Calculated properties

V2MoFe (P4/mmm), neutral Mo vacancy, 32-atom cell by HSE (remark: doubtful: the average over energy may be far from the value at the Fermi level itself, and can even change the other way) => density of states within about 0.4 eV of the Fermi level 0.378 states/eV per atom
Hf$_{2}$Zr$_{4}$PtAu$_{3}$Ni$_{2}$Al$_{6}$ (Cm, No. 8) by r²SCAN+rVV10 => formation energy -0.77 eV per atom
Ta$_{3}$W$_{5}$ (110) (P4/mmm, No. 123), 9.0 Å thick layer by r²SCAN => mean distance to the nearest neighbour 2.698 Å, distance between the film's outermost nuclei 6.742 Å, shortest distance between two atoms 2.646 Å
TaIr$_{2}$ (Pnma, No. 62) by OFR2 => density of states within about 0.4 eV of the Fermi level 0.551 states/eV per atom
Sr$_{4}$As$_{2}$Te (Fd$\bar{3}$m, No. 227), substitutional barium impurity at the strontium site (Ba$_\text{Sr}$), with 12.5% barium by PBEsol+D3(BJ) => calculated widest gap near the Fermi level 1.161 eV, calculated gap between filled and empty levels 1.161 eV
Pd2AgZn (Fm-3m), Pt substituting for Pd, 1 in 16 by MS1 (remark: doubtful: it includes the strain energy of another functional's geometry) => substitution energy 0.23 eV
CdGa$_{5}$Al$_{5}$O$_{16}$ (Cm, No. 8) by r²SCAN => lattice constant a 10.09 Å, lattice constant b 5.836 Å, lattice constant c 9.855 Å, β of the conventional cell 109.8 °
CdHg$_{2}$SeTe$_{2}$ (Cm, No. 8), neutral selenium monovacancy (V$_\text{Se}$), pure-element reservoirs, 36-atom supercell by LDA (remark: doubtful: it includes the strain energy of another functional's geometry) => formation energy 2.25 eV
Ta3Mo5 (I4mm) by revTPSS => density of states within about 0.4 eV of the Fermi level 0.529 states/eV per atom
ordered AlP$_{0.8}$Sb$_{0.2}$ (100) (I$\bar{4}$, No. 82), 13.3 Å thick layer by GGA-PBEsol => surface energy 1.35 J/m²
ordered Hg$_{0.4}$Zn$_{0.6}$Se$_{0.2}$Te$_{0.8}$ (11$\bar{2}$0) (R3m, No. 160), 4.4 Å thick layer by HISS => calculated smallest direct gap 2.810 eV
Y$_{3}$SbO$_{7}$ (Cmcm, No. 63), substitutional germanium impurity at the antimony site (Ge$_\text{Sb}$), 1 of 4 replaced by GGA-PBEsol (remark: doubtful: the moment doesn't fit the electron count, so bands are partly filled on this k-mesh) => net spin moment of the cell 0.642 μB, largest spin moment on one atom 0.112 μB
Sc2InS4 (I41/amd), neutral S vacancy, 28-atom cell by r²SCAN => mean outward shift of the defect site's first shell of neighbours -0.020 Å, largest shift of a host atom 0.738 Å
LiSn$_{3}$BiTe$_{5}$ (11$\bar{2}$0) (R3m, No. 160), 4.4 Å thick layer by PET-OMAD-S (machine-learned potential) => surface energy 0.24 J/m²
HfPt$_{2}$, thin (101)-oriented layer, ~13 Å thick ({301} of the parent tetragonal lattice), outermost Pt replaced by Ni by HISS+SOC => calculated band gap 0.00 eV
ordered Sn$_{0.5}$Ge$_{0.5}$Se$_{2}$ (P1, No. 1) by r²SCAN (remark: doubtful) => hole mass (harmonic mean over directions) 1.244 m_e